Simulation summary

## defect-pyrochlore-type NaTaO3, stress-free, space group Fd-3m
r²SCAN+rVV10 results
remark: not checked against measurements; the defect-pyrochlore cell's phonons weren't tested
shortest crystallographic axis length: 10.378 Å
median of the lattice constants a, b and c: 10.378 Å
max(a, b, c): 10.378 Å
V/f.u.: 69.87 Å3
maximum atomic displacement from ideal positions: 0.05 Å

## interstitial O in non-crystalline Ga-Zn oxide of metal ratio Ga:Zn = 1:5, at a site where it rests at charge 0 as a peroxide ion, with O bonded to Ga at 1.93 Å, Zn at 2.03 Å, Zn at 2.18 Å, and O bonded to Zn at 2.07 Å, Ga at 2.25 Å
HISS results
remark: a learned potential made the glass; not checked against measurements, and a related check on crystals missed; a single hole may be bound too weakly; one site in one model
(-1/0) defect level below the bottom of the conduction band: 1.49 eV
(-2/-1) defect level below the bottom of the conduction band: 1.71 eV
acceptor ionization energy (-1/0): 1.91 eV
(-2/-1) defect level above the top of the valence band: 1.69 eV

## the gas-phase reaction Pd(PF3)2 → Pd(PF3) + PF3
CCSD(T)//PBE0-D3(BJ) results
remark: not checked against measurements
bond dissociation enthalpy (BDE) at 298 K: 122.4 kJ/mol

## hexagonal La2O3 in P-3m1, vacancy of La, net spin 1 μB at charge 0 and 0 μB at charge -1, in a metastable form at charge 0
DFT-HSE06 results
remark: the same atoms are lower as another defect
ΔQ in the one-dimensional configuration coordinate diagram (0/-1): 3.81 amu^½ Å
maximum atomic displacement between charge states 0 and -1: 0.30 Å

## extra aluminum atom in sp² amorphous BN, most stable site in each amorphous cell, cell-averaged
HSE06 on r²SCAN geometries results
remark: not checked against measurements; the glass is a bond-switching model; a charge between them is left out, as it didn't stay on the guest; inside a band
(+1/+3) defect level above the top of the valence band: -0.11 eV

## the gas-phase dissociative ionization e⁻ + IrCl2 → IrCl⁺ + Cl + 2 e⁻
ωB97M-V//ωB97X-D3(BJ) results
remark: not checked against measurements
thermochemical threshold Eth(0 K): 12.94 eV

## gas-phase dissociation RuEt(CO)2 → RuEt(CO) + CO
PBE0-D3(BJ)//ωB97X-D3(BJ) results
remark: not checked against measurements
energy required to break the bond at T = 0 K: 2.02 eV

## (110)-oriented silicon with hydrogen surface termination outside the reaction site, band of the bend of SiH bonded to three Si (4 modes per cell) at the reacting site after the step SiH2Cl2(g) → SiH2Cl* + Cl* (at two bonded surface atoms (bare Si and bare Si)), computational cell 1.3 nm² in area
r²SCAN+rVV10 results
remark: the product may have lower forms
min. harmonic freq. in the band: 596 1/cm
harmonic wave number of the uppermost mode in the band: 654 1/cm

## clean (001) surface of silicon with 2×1 periodicity, reaction PH3(g) → PH2* + H* (dissociative adsorption; PH2 goes to the Si atom and H to the C atom) at the two atoms of one dimer (bare Si and bare C), slab model with a 2.36 nm² lateral cell
RPBE//r²SCAN+rVV10 results
remark: not checked against measurements; the adsorbed state is at another site
adsorption energy before reaction (negative if bound): -0.71 eV

## free-standing HfO2 slab (parent phase: polar orthorhombic Pca21, orientation: (011), cation layers: 8), polar c axis, -1.5% in-plane biaxial strain, 1 OH⁻ on the P+ face and 1 H⁺ on the P− face per 36 Å²
r²SCAN on r²SCAN+rVV10 geometries results
remark: not checked against measurements
surface energy σ (mean of both faces, relative to the equally strained crystal and free H2O at 0 K): 1.22 J m-2
energy relative to the bulk monoclinic (P21/c) phase without strain and free H2O at 0 K: 430.4 meV per cation
ΔE_bulk of the parent crystal at the same strain vs. the strain-free m-phase (P21/c): 87.2 meV per cation

## hexagonal tantalum disilicide in P6222, v_Si migration, self-diffusion, X-rich limits taken at the pure elements or where vacancies form spontaneously, without other compounds of the system
RPBE on r²SCAN geometries results
remark: the same calculation in r2SCAN missed its lab check; diffusion in real samples may be far faster
activation energy of diffusion with equilibrium vacancies, Ta-rich: 1.81 eV
activation energy of diffusion with equilibrium vacancies, Si-rich: 2.48 eV

## two-atom system of uncharged Li and Os in free space, pair energy minus the sum of the isolated-atom energies, lowest state found
scalar-relativistic r²SCAN results
remark: not checked against measurements; lacks spin-orbit coupling, which matters here
pair interaction energy at an interatomic distance of 1.3 Å: 6.908 eV
pair interaction energy at an interatomic distance of 1.4 Å: 4.176 eV
pair interaction energy at an interatomic distance of 1.5 Å: 2.322 eV
pair interaction energy at an interatomic distance of 1.6 Å: 0.989 eV
pair interaction energy at an interatomic distance of 1.8 Å: -0.725 eV
pair interaction energy at an interatomic distance of 2 Å: -1.589 eV

## P substituting for Ru at the Σ3 (111)[1-10] symmetric tilt grain boundary in CsCl-type RuAl, 3.24 solute atoms per nm²
DFT-r2SCAN results
shortest P-Ru contact: 2.27 Å
shortest P-Al contact: 2.52 Å
phosphorus solute charge by Bader partitioning: -1.24 e
grain boundary expansion relative to the clean boundary, measured along the boundary normal: 0.00 Å

## cubic cobalt disilicide in Fm-3m, cobalt vacancy defect (v_Co)
DFT-r2SCAN results
remark: this method missed its lab check on diffusion in compounds
effective energy of formation of the defect at 300 °C, stoichiometric crystal: 0.82 eV

## Ag(100) slab, initially bare, with Cl surface coverage of 6.0 atoms per square nanometre, reaction HCl(g) → Cl(surface) + 1/2 H2(g), periodic surface cell, 1.33 nm² in area
RPBE//r²SCAN+rVV10 results
remark: r2SCAN+rVV10 missed its lab check
mean ΔE_rxn from zero up to this coverage: -0.42 eV

## perovskite cell of 8 SrTiO3 units with 2 of its titanium atoms replaced by zirconium, disorder modeled by one quasirandom supercell at zero stress
DFT-PBEsol results
remark: not checked against measurements
energy with respect to 0.75 SrTiO3 + 0.25 SrZrO3 in their perovskite phases: 60.3 meV per formula unit

## β-phase Si3N4 (0001) surface with areal densities of 6.0 NH2/nm² and 6.0 NH/nm², band of the antisymmetric N-H stretch of NH2 bonded to Si (one mode per cell) at the reacting site before the step N-MoF5* + NH3 → N-MoF4(NH2)* + HF (earlier: MoF6 binds at N-H and loses F as HF; one surface proton had also moved), computational cell 1.5 nm² in area
r²SCAN+rVV10 results
remark: such values missed their lab check in r2SCAN+rVV10
wave number (harmonic): 3591 1/cm
anharmonic wavenumber estimated from a Morse potential: 3433 1/cm
harmonic vibrational frequency upon H-to-D isotopic substitution: 2646 1/cm

## adsorbate reaction HF* + O* ⟶ OH* + F* on the (0001) surface of cobalt
RPBE//rev-vdW-DF2 results
remark: a lower minimum lies just before the saddle
reaction barrier referenced to the separately adsorbed reactants: 0.11 eV

## an isolated pair of neutral Ne and Hg atoms, lowest electronic state found, classical scattering by the repulsive part of the potential, Hg striking Ne at rest, by laboratory energy
scalar-relativistic r²SCAN results
remark: not checked against measurements
nuclear stopping cross section at 1094 eV: 676 eV Å²
nuclear stopping cross section at 3282 eV: 1200 eV Å²
nuclear stopping cross section at 10940 eV: 2050 eV Å²
nuclear stopping cross section at 32821 eV: 3040 eV Å²

## CH3C(C)NCCH* dissociation into CH3C(C)NC* and CH* on the Co/Si-terminated CoSi(100) surface
r²SCAN+rVV10//rev-vdW-DF2 results
remark: not checked against measurements; the slab's lower magnetic state isn't used
ΔrE for separately adsorbed species: 0.10 eV

## TiN (100), bare, reaction MoOCl4 → MoOCl3* + Cl* at a full inhibitor layer of bis(dimethylamino)dimethylsilane (bound by SiMe2(NMe2)2 → SiC4H12N* + C2H6N*; 1.1 per nm²), 1.78 nm² of surface per supercell
r²SCAN+rVV10 results
dTS(Mo–Cl), reacting atoms: 3.68 Å
dTS(Cl–Ti), reacting atoms: 2.84 Å

## P42/nmc-phase ZrO2 whose cation sites are 3.12% Mg and whose O sites are 1.56% vacant, the vacancies compensating the dopant, 0% biaxial strain relative to the polar phase's (001) plane, lowest-energy orientation for this phase, one Zr31MgO63 SQS cell
HSE06 on r²SCAN+rVV10 geometries results
remark: not checked against measurements
calculated electronic band gap (counting any defect levels): 5.60 eV

## interstitial N at the asymmetric 70° grain boundary (10 -6 -4 1)/(8 -6 -2 -9) in hcp Ru, site ranked 67 of 130 from the most stable by a learned potential, 0.99 solute atoms per nm²
r²SCAN + Landauer transport results
remark: this method missed its lab check on pure metals' clean boundaries
segregation-induced change in GB specific resistance: 0.061 fΩ m²
RA: 0.820 fΩ m²
mean electron reflection probability for incidence from the (10 -6 -4 1) grain: 53.6 %
mean electron reflection probability for incidence from the (8 -6 -2 -9) grain: 59.2 %
Landauer conductance per unit area: 0.6878 ×10¹⁵ S/m²

## cubic hafnium nitride in Fm-3m, O at a vacancy trap on the N sublattice, oxygen absorbed from gaseous O2 at a site bordered by 6 Hf, counting the cost of creating the vacancy by moving one N to its elemental phase
r²SCAN+rVV10 on rescaled r²SCAN geometries results
remark: not checked against measurements
E_sol (no ZPE): -0.89 eV
solution energy with zero-point vibrational energy (ZPVE) evaluated at the r2SCAN level: -0.88 eV

## gaseous Ir(NH3)⁻, triplet, in loosely held pieces, anion of: ammineiridium
ωB97X-D3(BJ) results
Ir partial atomic charge (Hirshfeld): -0.87 e
Hirshfeld spin density on Ir: 2.00

## polar orthorhombic (Pca21) Hf0.5Zr0.5O2 with Sc on 6.25% of the cation sites and compensating vacancies on 1.56% of the O sites, (001) film at -2% biaxial strain, one quasi-random Hf15Zr15Sc2O63 cell, uniform polarization reversal through the tetragonal structure
HSE06 on r²SCAN+rVV10 geometries results
remark: not checked against measurements
ferroelectric switching barrier: 44.2 meV per formula unit

## dipolar dissociation (DD) channel e⁻ + ZnHF → F⁻ + [ZnH]⁺ + e⁻ (gas phase)
r²SCAN-D4//ωB97X-D3(BJ) results
remark: not checked against measurements
thermochemical threshold Eth(0 K): 10.26 eV

## gas-phase dissociative attachment (e + GeCl3(O2CH) → O2CH⁻ + GeCl3)
ωB97M-V//ωB97X-D3(BJ) results
remark: not checked against measurements
thermochemical threshold Eth(0 K): 0.33 eV

## CO on tetragonal MoSi2(112) with Si termination
r²SCAN+rVV10//rev-vdW-DF2 results
remark: the same calculation in rev-vdW-DF2 missed its lab check on binding energies
harmonic-oscillator adsorption free energy at 10 Pa, 200 °C: 0.45 eV
harmonic-oscillator adsorption free energy at 10 Pa, 300 °C: 0.69 eV
harmonic-oscillator adsorption free energy at 10 Pa, 400 °C: 0.92 eV

## bare (110) face of tungsten, Mo(CO)6 adsorbed on a full inhibitor layer of butanal (bound by butanal → C4H7O* + ½ H2; 4.0 per nm²), less one molecule per cell,, 1.48 nm² of surface per supercell
rev-vdW-DF2//r²SCAN+rVV10 results
remark: not checked against measurements
molecular adsorption energy (negative if bound): -0.56 eV

## the gas-phase reaction GeH3(OiPr) → GeH4 + Me2CO
CCSD(T)//PBE0-D3(BJ) results
remark: not checked against measurements
Δ‡H at 298 K (one step): 262.8 kJ/mol

## TiO2 (anatase, 16 f.u.) with Ti partially replaced by 1 Y and 1 Ta, stress-free P1 structure, lowest-energy arrangement identified
r²SCAN+rVV10 results
remark: not checked against measurements
shortest crystallographic axis length: 3.806 Å
median of the lattice constants a, b and c: 3.808 Å
max(a, b, c): 9.715 Å
V/f.u.: 35.21 Å3
maximum atomic displacement from ideal positions: 0.25 Å